First-principles data

Calculations on Cd$_{2}$GeS$_{4}$Zn in Amm2, #38 (under an applied pressure of 6 GPa) with LDA (remark: doubtful) yield a volume of 17.3 Å³ per atom. Calculations on O3-lithium nickel oxide with MACE-MPA-0 (machine-learned potential) yield a volume of 8.7 Å³ per atom. Calculations on PtSeTe in P3m1 (at 2 GPa) with PBE+D3(BJ) yield a volume of 21.2 Å³ per atom. With PET-OMat-S (machine-learned potential), we obtain for As$_{4}$CrMo in P2, #3 a volume of 18.3 Å³ per atom.